First-principles data

| formula | case | method | remark | Al-O distance at the transition state (a bond that the reaction forms) [Å] | C-Cu distance at the transition state (a bond that the reaction forms) [Å] | Al-C distance at the transition state (a bond that the reaction breaks) [Å] | lower bound on the transition state's imaginary frequency [cm-1] |
|---|---|---|---|---|---|---|---|
| Cu₂O(100) with a bridging OH density of 5.6 nm⁻², as a model of the native oxide on Cu | reaction AlMe3 → AlMe2* + Me* (AlMe3 = trimethylaluminium), 1.43 nm² supercell | r2SCAN+rVV10 | the saddle covers only part of the step | 1.82 | 1.98 | 2.21 | 167 |